HgZn2Au6Pt3 in Cmm2, No. 35 / r²SCAN / mean distance from Hg to its 12 nearest neighbours: 2.852 Å